Calculations on Co at the Σ3 (112) symmetric tilt boundary with a [1-10] tilt axis in fcc iridium (dopant on Ir site, 2.76 dopant atoms/nm²) with r2SCAN yield a d_min(Co-Ir) of 2.65 Å, a Bader charge of the Co solute of 0.63 e and an expansion normal to the boundary relative to the clean boundary of -0.05 Å.